Simulation summary

DFT-HSE06 gives an O vacancy with 2 H added, near the interface between amorphous SiO$_{2}$ and the amorphous InGaZnO$_{4}$ beneath it (model 2) (a-InGaZnO$_{4}$ side of interface 1, d = 0.5 Å) (remark: one site in one model; includes a wider rearrangement of the stack; not checked against measurements) a binding energy of 2 H relative to free atoms (positive = bound), in charge state 0 before and after of 5.45 eV.
DFT-r2SCAN predicts that near-interfacial V_O defect containing 2 added H atoms, a-Al$_{2}$O$_{3}$ on a-InGaZnO$_{4}$ (a-Al$_{2}$O$_{3}$ side of interface 2, d = 2.0 Å) (remark: one site in one model; a lower structure may be missing; the passivant doesn't stay bonded at the defect; includes a wider rearrangement of the stack; an unsure charge correction; its depth differs with its charge; not checked against measurements) has an E$_{bind}$(2 H) referenced to free atoms, positive for binding, at E$_{F}$ = E$_{V}$ of a-InGaZnO$_{4}$ of 8.28 eV, an energy required to remove 2 H as free atoms, with E$_{F}$ at the mid-gap of amorphous InGaZnO$_{4}$ of 6.77 eV and a total detachment energy of 2 H to free atoms, Fermi level at the conduction band edge of amorphous InGaZnO$_{4}$ of 5.26 eV.